Calculated properties

[PBEsol] Pb3CdSnTe5 (Cm) (remark: doubtful: it relaxed to a cell whose proportions differ from the given one's by over 8%): elastic tensor component C13 = 37.47 GPa, elastic tensor component C33 = 66.21 GPa, elastic tensor component C44 = 26.14 GPa, Poisson's ratio (Voigt–Reuss–Hill average) = 0.311, polycrystalline longitudinal sound velocity = 3.088 km/s, v_t (polycrystal) = 1.617 km/s
[PBEsol] trigonal Al₂Ir₃Mn (P3̄m1): elastic tensor component C13 = 143.2 GPa, elastic tensor component C33 = 453.7 GPa, elastic tensor component C44 = 108.1 GPa, maximum spin magnetic moment on a single atom = 3.411 μ_B, Poisson's ratio (Voigt–Reuss–Hill average) = 0.292, polycrystalline longitudinal sound velocity = 5.374 km/s
[r²SCAN] YPt2Ni3 (P6/mmm): elastic tensor component C13 = 103.7 GPa, elastic tensor component C33 = 350.0 GPa, elastic tensor component C44 = 69.26 GPa, maximum spin magnetic moment on a single atom = 0.643 μ_B, Poisson's ratio (Voigt–Reuss–Hill average) = 0.308, polycrystalline longitudinal sound velocity = 4.848 km/s
[PBEsol] MgPtIn (I4mm): elastic tensor component C13 = 84.66 GPa, elastic tensor component C33 = 161.6 GPa, elastic tensor component C44 = 67.93 GPa, Poisson's ratio (Voigt–Reuss–Hill average) = 0.353
[PBEsol] Ir2CuZn (P4mm): elastic tensor component C13 = 179.9 GPa, elastic tensor component C33 = 227.9 GPa, elastic tensor component C44 = 118.4 GPa, Poisson's ratio (Voigt–Reuss–Hill average) = 0.302, polycrystalline longitudinal sound velocity = 4.701 km/s, v_t (polycrystal) = 2.502 km/s
[PBEsol] rhombohedral CoY₂MgO₆ (R3̄): elastic tensor component C13 = 81.72 GPa, elastic tensor component C33 = 262.0 GPa, elastic tensor component C44 = 45.92 GPa, maximum spin magnetic moment on a single atom = 0.742 μ_B, Poisson's ratio (Voigt–Reuss–Hill average) = 0.327, polycrystalline longitudinal sound velocity = 6.475 km/s
[PBEsol] trigonal SnAlBaH (P3m1): elastic tensor component C13 = 21.95 GPa, elastic tensor component C33 = 48.77 GPa, elastic tensor component C44 = 36.05 GPa, Poisson's ratio (Voigt–Reuss–Hill average) = 0.188, polycrystalline longitudinal sound velocity = 4.171 km/s, v_t (polycrystal) = 2.586 km/s
[PBEsol] rhombohedral PbMgS₂ (R3̄m): elastic tensor component C13 = 49.70 GPa, elastic tensor component C33 = 116.6 GPa, elastic tensor component C44 = 45.62 GPa, Poisson's ratio (Voigt–Reuss–Hill average) = 0.276, polycrystalline longitudinal sound velocity = 4.501 km/s, v_t (polycrystal) = 2.502 km/s
[r²SCAN] Mn3Au4 (I4/mmm) (remark: not the ground state): elastic tensor component C13 = 89.97 GPa, elastic tensor component C33 = 198.3 GPa, elastic tensor component C44 = 52.20 GPa, maximum spin magnetic moment on a single atom = 4.253 μ_B, Poisson's ratio (Voigt–Reuss–Hill average) = 0.389
[PBEsol] In2Ga3Al2P7 (R3m): elastic tensor component C13 = 41.83 GPa, elastic tensor component C33 = 157.6 GPa, elastic tensor component C44 = 37.69 GPa, Poisson's ratio (Voigt–Reuss–Hill average) = 0.269, empirically predicted hardness H_V = 6.494 GPa
[PBEsol] Ba2Rh (P-3m1): elastic tensor component C13 = 5.51 GPa, elastic tensor component C33 = 13.81 GPa, elastic tensor component C44 = 2.47 GPa, Poisson's ratio (Voigt–Reuss–Hill average) = 0.321, polycrystalline longitudinal sound velocity = 1.919 km/s, v_t (polycrystal) = 0.986 km/s
[PBEsol] rhombohedral MgSrSe₂ (R3̄m): elastic tensor component C13 = 35.17 GPa, elastic tensor component C33 = 93.61 GPa, elastic tensor component C44 = 34.85 GPa, Poisson's ratio (Voigt–Reuss–Hill average) = 0.263, polycrystalline longitudinal sound velocity = 4.559 km/s, v_t (polycrystal) = 2.587 km/s
[r²SCAN] tetragonal Ni₂CoMgN (P4/mmm): elastic tensor component C13 = 104.3 GPa, elastic tensor component C33 = 374.1 GPa, elastic tensor component C44 = 80.23 GPa, maximum spin magnetic moment on a single atom = 1.509 μ_B, Poisson's ratio (Voigt–Reuss–Hill average) = 0.293, polycrystalline longitudinal sound velocity = 6.766 km/s
[PBEsol] rhombohedral Sn₂AuSb (R3̄m): elastic tensor component C13 = 62.74 GPa, elastic tensor component C33 = 86.15 GPa, elastic tensor component C44 = 44.78 GPa, Poisson's ratio (Voigt–Reuss–Hill average) = 0.358, polycrystalline longitudinal sound velocity = 3.301 km/s, v_t (polycrystal) = 1.553 km/s
[PBEsol] hexagonal Co₂NiGe₂ (P6̄m2) (remark: not the ground state): elastic tensor component C13 = 127.2 GPa, elastic tensor component C33 = 338.0 GPa, elastic tensor component C44 = 70.23 GPa, maximum spin magnetic moment on a single atom = 0.790 μ_B, Poisson's ratio (Voigt–Reuss–Hill average) = 0.330, polycrystalline longitudinal sound velocity = 5.660 km/s
[PBEsol] trigonal FeBa₃Sb₂O₆ (P3̄m1) (remark: not the ground state): elastic tensor component C13 = 36.35 GPa, elastic tensor component C33 = 175.5 GPa, elastic tensor component C44 = 31.86 GPa, maximum spin magnetic moment on a single atom = 3.498 μ_B, Poisson's ratio (Voigt–Reuss–Hill average) = 0.306, polycrystalline longitudinal sound velocity = 4.442 km/s